cubic Cu2Al (Fm-3m) by GGA-PBEsol => density of states N(E) averaged over approximately EF ± 0.2 eV 0.387 states/eV per atom, average vF 11.10 10⁵ m/s, unscreened plasma energy averaged over polarisation directions 9.429 eV, direction-averaged ρλ 6.367 10⁻¹⁶ Ω m²
SnPbGe4 (Imm2), +6.75% shear strain between [010] and [100] by MGGAC => density of states N(E) averaged over approximately EF ± 0.2 eV 0.085 states/eV per atom
monoclinic ordered GaP0.25Sb0.75 (Cm), -2.4% (001) biaxial strain by DFT-LDA => density of states N(E) averaged over approximately EF ± 0.2 eV 0.034 states/eV per atom
hexagonal LuAuGe (P6_3mc), +2% strain applied along the [1-100] axis by DFT-LDA => density of states N(E) averaged over approximately EF ± 0.2 eV 0.193 states/eV per atom
tetragonal ordered TiTa0.5Nb0.5N2 (I4/mmm) by GGA-PBEsol => density of states N(E) averaged over approximately EF ± 0.2 eV 0.432 states/eV per atom, Hill shear modulus 175.6 GPa, aggregate Young's modulus Y (VRH) 446.5 GPa, elastic constant C11 696.6 GPa, elastic constant C12 141.3 GPa, elastic constant C13 130.0 GPa
tetragonal TaNi (P4/nmm) by DFT-LDA => density of states N(E) averaged over approximately EF ± 0.2 eV 0.545 states/eV per atom, average vF 4.372 10⁵ m/s
orthorhombic ordered CdSe0.25Te0.75 (Cmmm), at the lattice parameters of Ca4SeTe3 by GAM => density of states N(E) averaged over approximately EF ± 0.2 eV 0.595 states/eV per atom
tetragonal Ti3RuZn4 (P4/mmm) by LDA (VWN) => density of states N(E) averaged over approximately EF ± 0.2 eV 0.900 states/eV per atom
Ga3AlAsN3 (Pm) by rVV10 => density of states N(E) averaged over approximately EF ± 0.2 eV 0.083 states/eV per atom
PdIn (Pm-3m), -2% biaxial strain in the (111) plane by DFT-LDA => density of states N(E) averaged over approximately EF ± 0.2 eV 0.332 states/eV per atom, average vF 10.46 10⁵ m/s, strain energy 10.01 meV per atom, average in-plane stress (σxx + σyy)/2 (tensile > 0) -4.931 GPa
trigonal LaHfPd2Ga2 (P-3m1) by GGA-PBEsol => density of states N(E) averaged over approximately EF ± 0.2 eV 0.842 states/eV per atom, unscreened plasma energy averaged over polarisation directions 3.846 eV, ab-plane unscreened plasma frequency 4.052 eV, Drude plasma frequency for light polarized along c 3.398 eV, direction-averaged ρλ 13.95 10⁻¹⁶ Ω m², resistivity–mean free path product in the basal plane 13.96 10⁻¹⁶ Ω m²
orthorhombic Sn3Si6C (Imm2), +3% (001) biaxial strain by HSE12s => density of states N(E) averaged over approximately EF ± 0.2 eV 0.089 states/eV per atom, strain energy 17.21 meV per atom, average in-plane stress (σxx + σyy)/2 (tensile > 0) 4.173 GPa
YScCuIn (F-43m) by MGGAC => density of states N(E) averaged over approximately EF ± 0.2 eV 0.634 states/eV per atom, average vF 3.115 10⁵ m/s
tetragonal FeCo2AlC (P4/mmm), +1% (100) biaxial strain by HSE => density of states N(E) averaged over approximately EF ± 0.2 eV 0.076 states/eV per atom, spin polarization near the Fermi level 47.93 %, highest spin moment of any atom 2.619 μ_B
hexagonal Pd3Al (P6_3/mmc) by MS0 => density of states N(E) averaged over approximately EF ± 0.2 eV 0.863 states/eV per atom
Nb4Li3 (P6/mmm) by vdW-DF-cx (remark: doubtful) => density of states N(E) averaged over approximately EF ± 0.2 eV 1.072 states/eV per atom
Sc2HfCu2 (P-3m1) by HSEsol => density of states N(E) averaged over approximately EF ± 0.2 eV 0.444 states/eV per atom
monoclinic tungsten diphosphide, +3% (100) biaxial strain by GGA-PBEsol => density of states N(E) averaged over approximately EF ± 0.2 eV 0.278 states/eV per atom, strain energy 30.61 meV per atom, average in-plane stress (σxx + σyy)/2 (tensile > 0) 10.82 GPa
tetragonal La2CuO2 (I4/mmm) by r²SCAN => density of states N(E) averaged over approximately EF ± 0.2 eV 0.346 states/eV per atom, unscreened plasma energy averaged over polarisation directions 2.968 eV, ab-plane unscreened plasma frequency 3.617 eV, Drude plasma frequency for light polarized along c 0.505 eV, direction-averaged ρλ 26.42 10⁻¹⁶ Ω m², resistivity–mean free path product in the basal plane 17.77 10⁻¹⁶ Ω m²
CaAgAs (I4/mmm), on the lattice of CaLiAs by DFT-LDA => density of states N(E) averaged over approximately EF ± 0.2 eV 0.467 states/eV per atom
hexagonal Ta4Cr3 (P6/mmm), under uniaxial strain of +3.6% in the [0001] direction, other dimensions fixed by BEEF-vdW => density of states N(E) averaged over approximately EF ± 0.2 eV 0.855 states/eV per atom, strain energy 21.99 meV per atom, uniaxial tensile stress (negative in compression) 12.18 GPa
CaRu2As2 (I4/mmm) by WC => density of states N(E) averaged over approximately EF ± 0.2 eV 0.301 states/eV per atom
hexagonal rhodium (Rh) (P6_3/mmc) by HSE => density of states N(E) averaged over approximately EF ± 0.2 eV 1.099 states/eV per atom, average vF 4.758 10⁵ m/s
rhombohedral Sn2AsTe (R-3m) by optB86b-vdW => density of states N(E) averaged over approximately EF ± 0.2 eV 0.587 states/eV per atom